{"formula": "2H-MoSe2 (space group P63/mmc) doped with 2.0×10²¹ cm⁻³ antimony occupying 6.25% of the selenium sites", "case": "bulk layered compound, periodic impurities in the neutral charge state, lattice vectors from r2SCAN+rVV10 before doping, SOC off", "xc": "r2SCAN on r2SCAN+rVV10 geometries", "remark": "not checked against measurements", "projection of the CBM state onto Sb [%]": 2.2, "difference in conduction band edge energy between spin channels (minority minus majority) [eV]": 0.032}